Q: What does DFT (PBEsol) give for Sc$_{4}$In$_{3}$Te (#65) (with the lattice vectors of Sc$_{4}$Bi$_{3}$Te)?
A: The density of states within about 0.2 eV of the Fermi energy is 0.833 states/eV per atom.